Compound	Symmetry	System	Theory	Remark	Result
Ti$_2$AgAl$_3$	P3m1	-	PET-OMat-S (machine-learned potential)	-	compression modulus 92 GPa
Ag$_4$In$_5$	-	(100)-oriented slab, t ≈ 10 Å, outermost In atoms replaced with Sn	rev-vdW-DF2	-	N(E) within ~0.2 eV of E$_F$ 0.363 states/eV per atom
Sr$_2$Au	Pnnm	neutral native strontium interstitial (Sr$_{\mathrm{i}}$), gold-rich, 24 atoms/cell	SOGGA	doubtful: it includes the strain energy of another functional's geometry	defect formation enthalpy ΔH$_f$ 1.12 eV
Mg$_2$Ag$_3$Cd$_3$	P-6m2	neutral silver-on-magnesium antisite (AgMg) (site 2 of 2), 24-atom supercell	r2SCAN+D3(BJ)	doubtful	N(E) within ~0.4 eV of E$_F$ 0.268 states/eV per atom
K$_2$MgSnTe$_4$ (1 0 0) surface	I-42m	film 12.8 angstroms in thickness	r²SCAN	-	ionisation energy 5.73 eV
ZrPtSi	P31m	bismuth dopant on a silicon site (BiSi) (next to 3 Pt and 6 Zr), 1 of 9 replaced	BEEF-vdW	-	energy of substitution 2.83 eV
Ba$_2$TiSe$_4$ (1 0 0) surface	I4/mmm	film 4.9 angstroms in thickness	PBEsol	-	ionisation energy 4.51 eV
A15 Nb$_3$Pt	Pm-3n	lutetium dopant on a platinum site (LuPt), 1 of 8 replaced	HSE12s	-	N(E) within ~0.4 eV of E$_F$ 0.781 states/eV per atom